compound	space group	case	theory	remark	result
alpha-quartz SiO2	P3221, trigonal	Ga atom occupying a Si lattice site adjacent to a Ge atom occupying a Si lattice site, charge +1, spin 1, about C1 symmetry, nucleus: O with 1 Ge at 1.83 Å and 1 Ga at 1.95 Å, with the most spin	r2SCAN on HSE06 geometries	-	quadrupole coupling eQVzz/h of ¹⁷O -10.5 MHz; net spin on the atom (in its Voronoi cell) 0.762 electrons
antipolar orthorhombic (Pbca) Hf0.5Zr0.5O2 with Gd on 12.5% of the cation sites and compensating vacancies on 3.12% of the O sites	-	clamped to the polar phase's (111) plane at -2% biaxial strain, in its own lowest orientation, one quasi-random Hf14Zr14Gd4O62 cell	r2SCAN+rVV10	-	effective coordination number of Gd 6.9; mean bond length of Gd 2.312 Å; effective coordination number of Hf 6.6; mean bond length of Hf 2.118 Å; effective coordination number of Zr 6.6; mean bond length of Zr 2.130 Å
unmodified β-Ga2O3(010) surface	-	reaction GaCl3* + en(g) → GaCl3(en)* (en = ethylenediamine) at a top Ga atom (originally bonded to 3 O), 1.37 nm² surface cell	ωB97M-V//r2SCAN+rVV10	not checked against measurements; a state may be metastable; the surface is metastable, as it has a lower form	reaction energy of the ligand's uptake -2.03 eV
Ru(C6H6)(tmm) adsorbed on Ru(0001) precovered with 3.1 tmm per nm²	-	1.59 nm² cell, tmm: trimethylenemethane	rev-vdW-DF2	this method missed its lab check on clean surfaces	adsorption energy (negative if bound) -0.54 eV
second transition state in the aqueous cleavage of the Si-N bond of Si(SiH3)2(NH2)-NHSiH3 (a cluster model of silicon-rich nitride) by HF2⁻	-	3 further explicit waters, etchant at 1 mol/L, associative path; at this point: Si-F forms	ωB97M-V/SMD//B3LYP-D4	-	Si-N Wiberg bond order (bond to the leaving group) 0.65; intrinsic atomic orbital charge on the central Si 1.07 e; intrinsic atomic orbital charge on the leaving N -1.16 e; Si-F Wiberg bond order (forming bond) 0.20
amorphous indium gallium zinc oxide with an atomic ratio of In:Ga:Zn = 5:1:6	-	O atom (neighbours Zn at 1.98 Å (which has 5 O), Zn at 2.03 Å (4 O), In at 2.18 Å (6 O), In at 2.25 Å (6 O)), quenched structure 7, no defects, broadening of 1 eV, energy axis shifted so the ZnO peak matches experiment	r2SCAN with half a core hole	not checked against measurements; a learned potential made the glass	peak cross-section of the O K-edge absorption (1st of 3 peaks) 1.28 Mb; peak cross-section of the O K-edge absorption (2nd of 3 peaks) 0.99 Mb; peak cross-section of the O K-edge absorption (3rd of 3 peaks) 0.58 Mb
a free-standing (010) film of 8 cation layers cut from non-polar orthorhombic (Pbcn) ZrO2	-	indexed on a 5.0 × 5.6 × 5.2 Å cell, bare	HSE06 on r2SCAN+rVV10 geometries	not checked against measurements; the Pbcn crystal isn't quite a minimum; it may have no barrier to the lower form; only metastable; the k-mesh can miss a band edge	electron affinity (from the bulk band edge, mean of both faces) -0.43 eV
clean anatase TiO2(101) surface	-	surface O atom (bonded to 3 Ti, and to Al of the adsorbate; 1.2 Å below the adsorbate-free surface's top heavy atom) beside the adsorbed product of the step AlMe2* → AlMe* + Me* (earlier: AlMe3 monomer dissociates at its bond to Me), adsorbed at a surface density of 0.86 × 10¹⁴ per cm²	r2SCAN ΔSCF on r2SCAN+rVV10 geometries	its lab check passed, but had no case like this; the product may have lower forms	core-level O 1s binding energy (from the vacuum level of the adsorbate-free surface, calibrated to one measured line) 536.21 eV; core-level O 1s binding-energy shift (relative to the substrate's own line) 0.62 eV; initial-state part of the O 1s shift (relative to the substrate's own line) 0.08 eV; final-state (screening) part of the O 1s shift (relative to the substrate's own line) 0.54 eV
MgO	Fm-3m	Al on Mg's site next to Ti on Mg's site, charge +1, spin 1, about C2v symmetry, nucleus: O with 1 Al at 1.96 Å, 4 Mg at 2.08 to 2.30 Å and 1 Ti at 2.16 Å, 2.16 Å from the atom with the most spin, mean of 2 alike	PBEsol on HSE06 geometries	-	isotropic ¹⁷O hyperfine coupling a -0.44 MHz; axial ¹⁷O hyperfine coupling b (A∥ = a + 2b) 1.13 MHz; quadrupole coupling eQVzz/h of ¹⁷O -1.13 MHz; net spin on the atom (in its Voronoi cell) 0.042 electrons
vacancy-compensated Y-doped Hf0.5Zr0.5O2 in the antipolar Pbca structure, 12.5% Y on cation sites, 3.12% V_O on O sites	-	+2% biaxial strain relative to the polar phase's (111) plane, lowest-energy orientation for this phase, one Hf14Zr14Y4O62 SQS cell	PBEsol	not checked against measurements	shortest edge of the pseudocubic cell 5.102 Å; middle edge of the pseudocubic cell 5.157 Å; longest edge of the pseudocubic cell 5.263 Å
WF6(g) + 3/2 SiH4(g) → W(s) + 3/2 SiF4(g) + 3 H2(g)	-	-	ωB97M(2) with measured sublimation enthalpies	the same calculation in ωB97M-V missed its lab check	reaction enthalpy at 298 K -5.79 eV
tetragonal SnO	-	B interstitial	DD-RSH-CAM + a hydrogenic model with r2SCAN's band mass	an unsure finite-size correction; a lower state may be missing; the host's gap may be too wide; this method missed its lab check	transition level above valence band (+1/0) 0.55 eV